With HSE06 ΔSCF on r2SCAN geometries, we obtain for an As monovacancy (V_{As}) in CuAu-I ordered In0.5Ga0.5As (In and Ga in alternate (001) planes (the real alloy is mostly random), charge +1, atom: Ga with 3 As at 2.40 to 2.41 Å, 3.0 Å from the defect) (remark: such values missed their lab check, which had only other elements; one k-point can split like atoms by about 0.3 eV) a core-level Ga 2p binding-energy shift (relative to the perfect crystal) of 0.73 eV.
With r2SCAN-D4//ωB97X-D3(BJ), we obtain for the gas-phase electron-impact dissociative ionization Ti(SH)4 + e⁻ → SH⁺ + Ti(SH)3 + 2e⁻ (remark: not checked against measurements) a thermochemical threshold energy at 0 K of 13.62 eV.
With one-shot HSE06 on r2SCAN+rVV10 orbitals and geometries, we obtain for a free-standing (010) film of 9 cation layers cut from β (C2/m) Ga2O3 (indexed on a 12.2 × 3.0 × 5.8 Å cell, bare) (remark: not checked against measurements; the k-mesh can miss a band edge) an electron affinity (from the bulk band edge, mean of both faces) of 4.42 eV.
With HSE06 on r2SCAN geometries, we obtain for a Zn atom (bonded to 3 O; to 4 O without the defect; 2.37 Å from the defect) at an O vacancy holding one H (charge +1; as H on metal; the missing O was bonded to 1 In, 1 Ga and 2 Zn; nearest metals Ga at 1.9 Å, Zn at 2.0 Å, Zn at 2.4 Å, In at 2.8 Å and Zn at 3.6 Å) in amorphous In-Ga-Zn-O (In:Ga:Zn = 1:3:6) (remark: such values missed their lab check; a learned potential made the glass) a quadrupole coupling C_Q of ⁶⁷Zn of 53.9 MHz.
With r2SCAN + defect scattering theory, we obtain for O in an interstitial position (O_{i}) in lithium aluminide (Fd-3m) (remark: not checked against measurements) a residual resistivity in the dilute limit of 131 μΩ cm per at.%.
Calculations on a (211)-oriented surface of ruthenium monoaluminide (Pm-3m) with RPBE//rev-vdW-DF2 (remark: not checked against measurements) yield a work function of 4.40 eV.
With PBE0-D3(BJ)//ωB97M-V, we obtain for the gas-phase reaction GaBr3 + H2O → GaBr2(OH) + HBr (remark: not checked against measurements; the saddle lies below the separated products; the barrier from the reactants' complex may be much higher) an activation enthalpy at 298 K (one step, from separated reactants) of 37.4 kJ/mol.
With PBE0-D3(BJ), we obtain for gaseous Sr(OMe)2 a Sr-O distance (centre to ligand) of 2.150 Å, an intrinsic atomic orbital charge on the central Sr of 1.92 e and a Bader charge on the central Sr of 1.64 e.
Calculations on gaseous ZnEt(OEt) (name: ethoxo(ethyl)zinc) with ωB97M-V without VV10//ωB97X-D3(BJ) (remark: not checked against measurements) yield a mean static electronic polarizability of 11.9 Å³.
With r2SCAN+rVV10//rev-vdW-DF2, we obtain for the reaction Ru(cyclo[CH2CHCHCHCHCH])* → Ru* + cyclo[CH2CHCHCHCHCH]* on Ru(0001) precovered with 9.8 O per nm² (slab cell with a surface area of 1.02 nm²) (remark: the same calculation in rev-vdW-DF2 missed its lab check on clean surfaces' barriers; the barrier may be too high, as the path starts above the reactants' lowest state; the layer rearranges into a higher form than its reference, and a lower one may exist; DFT didn't follow the whole path) an activation barrier from the adsorbed reactant of 2.75 eV.
Calculations on the reaction SiHI* → SiH* + I* on Si-terminated CoSi2(111) with harmonic transition-state theory on r2SCAN+rVV10//rev-vdW-DF2 (remark: the same calculation in rev-vdW-DF2 missed its lab check on barriers) yield a log10 of the forward rate constant in s⁻¹ (200 °C) of 9.6, a log10 of the forward rate constant in s⁻¹ (300 °C) of 10.2, a log10 of the forward rate constant in s⁻¹ (400 °C) of 10.6 and a log10 of the backward rate constant in s⁻¹ (300 °C, per site at unit coverages) of 5.0.
Calculations on an O atom (of a hydroxyl; neighbours Zn at 1.95 Å (which has 4 O), Zn at 2.07 Å (4 O), In at 2.35 Å (6 O); H at 0.969 Å; 0.97 Å from the defect) at interstitial H (charge +1; as a hydroxyl; nearest metals Zn at 2.4 Å, Zn at 2.5 Å, In at 2.7 Å, Ga at 3.5 Å and In at 3.6 Å) in a-InGaZnO4 at a low density of 5.24 g/cm³ (broadening of 1 eV, energy axis shifted so the ZnO peak matches experiment) with r2SCAN with a full core hole (remark: not checked against measurements; a learned potential made the glass) yield a peak cross-section of the O K-edge absorption (the only peak) of 1.42 Mb.
Calculations on rutile-type TiO2 with 1 Sr on the Ti sublattice and 2 F on the O sublattice per 8-formula-unit cell (stress-free Imm2 phase, lowest-energy configuration sampled, parent rutile axes ordered a ≤ b) with DFT (LDA) (remark: not checked against measurements) yield a lattice constant a of 4.898 Å, a lattice constant b of 4.898 Å, a lattice constant c of 2.960 Å, a volume per formula unit of 35.00 Å³ and a largest deviation of a cell angle from 90° of 9.7 degrees.
Calculations on an ordered monolayer of the thiol C2H6S (R-SH → RS* + ½ H2, R = ethyl) on Co(0001) (clean surface) with rev-vdW-DF2 (remark: this kind of calculation missed its lab check) yield a packing density with the lowest energy per molecule (out of 3.81, 4.76 and 5.44) of 3.81 molecules/nm².
Calculations on the reaction Al(dmap)I2* → Al(dmap)I* + I* on Al-terminated θ-CuAl2(001) (dmap: 1-dimethylamino-2-propoxide) with harmonic transition-state theory on r2SCAN+rVV10//rev-vdW-DF2 (remark: the same calculation in rev-vdW-DF2 missed its lab check on barriers) yield a log10 of the forward rate constant in s⁻¹ (200 °C) of 11.4, a log10 of the forward rate constant in s⁻¹ (300 °C) of 11.5, a log10 of the forward rate constant in s⁻¹ (400 °C) of 11.7, a log10 of the backward rate constant in s⁻¹ (300 °C, per site at unit coverages) of 10.4 and a log10 of the reaction probability per collision from the gas (300 °C) of 0.0.
With rev-vdW-DF2, we obtain for atomic H adsorbed on Al/Ni-terminated NiAl(110) precovered with 8.5 CH3 per nm² (0.94 nm² cell) (remark: this method missed its lab check on clean surfaces) a formation energy (against H2(g)) of -0.20 eV and a change in adsorption energy from the clean surface (positive if weaker) of 0.11 eV.